Calculated properties

## Cd4As5P3 in P2
r²SCANh results
remark: doubtful: it includes the strain energy of another functional's geometry
energy of mixing from CdAs2 and CdP2 in the I4122 structure: 17.82 meV/atom